Calculated properties

| crystal | space group | observed | theory | remark | result |
|---|---|---|---|---|---|
| Fe1 Pt8 | I4/mmm | - | r2SCAN meta-GGA | - | net moment 0.7 μB/atom |
| BiHgO2Br | P21/m | - | r²SCAN+rVV10 | - | field gradient Vzz (Bi) -41.3 ×10²¹ V/m²; field gradient's asymmetry (Bi) 0.46; quadrupole coupling size (Bi) 422 MHz; highest NQR line (Bi) 69.1 MHz; field gradient Vzz (Br) 26.1 ×10²¹ V/m²; field gradient's asymmetry (Br) 0.12 |
| CsLiNd2Se4 | Cmcm | - | r²SCAN+rVV10 | - | mean electron mass 0.53 m_e |
| Br2 Cl1 Pb1 Rb1 | I4/mcm | - | r²SCAN+rVV10 | - | field gradient Vzz (Br) 16.7 ×10²¹ V/m²; field gradient's asymmetry (Br) 0.06; quadrupole coupling size (Br) 125 MHz; highest NQR line (Br) 62.4 MHz; field gradient Vzz (Cl) 8.37 ×10²¹ V/m²; field gradient's asymmetry (Cl) 0.00 |
| Al1 As2 K1 O7 | P1̄ | - | r2SCAN meta-GGA | - | calculated band gap 4.2 eV |
| BaSr6Ca5 | Immm | - | r2SCAN meta-GGA | - | energy of formation 0.0 eV/atom |
| Al1 Cu2 Rh1 Sc4 | R3̄m | - | r2SCAN meta-GGA | - | permittivity at 633 nm (ε1) -1.6; permittivity at 633 nm (ε2) 13 |
| Al1 B8 Nb1 Ti2 | P6/mmm | - | r2SCAN meta-GGA | - | elastic constant (C11) 627 GPa; elastic constant (C12) 81.9 GPa; elastic constant (C13) 93.0 GPa; elastic constant (C33) 440 GPa; elastic constant (C44) 134 GPa |
| Rb2AgPa2Se6 | C2/m | - | r²SCAN+rVV10 | - | energy above hull 66 meV/atom; cohesive energy 4.55 eV/atom; density 5.67 g/cm³; formation energy with spin-orbit coupling -1.398 eV/atom |
| B3 Eu1 Ni1 O7 | Cmme | - | HSE06 hybrid DFT | - | calculated least direct gap 0.94 eV |
| Cs2 P2 Se6 Sn1 | P2₁/c | band gap = 2.06 eV (monoclinic) | HSE06 hybrid DFT | - | calculated band gap 2.7 eV |
| Cu1 Pd4 Si3 Sr2 | P4̄m2 | - | r2SCAN meta-GGA | - | quadrupole coupling size (Cu) 12.2 MHz; highest NQR line (Cu) 6.12 MHz |
| Cr6 Ir5 Rh1 | Immm | - | r2SCAN meta-GGA | - | electrons per atom (filled shells, Cr 3d) 5.0; band centre from the Fermi level (filled shells, Cr 3d) -2.03 eV; electrons per atom (filled shells, Rh 4d) 8.3; band centre from the Fermi level (filled shells, Rh 4d) -2.88 eV; electrons per atom (filled shells, Ir 5d) 7.9; band centre from the Fermi level (filled shells, Ir 5d) -3.23 eV |
| Pd4 Zn2 Zr3 | C2/m | - | r2SCAN meta-GGA | elastically unstable | elastic constant (C46) -6.1 GPa |
| Li1 O4 P1 Pb1 | Pna2₁ | - | r2SCAN meta-GGA | - | elastic constant (C44) 44.2 GPa; elastic constant (C55) 31.4 GPa; elastic constant (C66) 26.3 GPa |
| Au2 Ba1 In2 | Pnma | - | r2SCAN meta-GGA | - | width of hyperbolic range 0.00 eV; mean interband ε2 from 800 to 2500 nm 43 |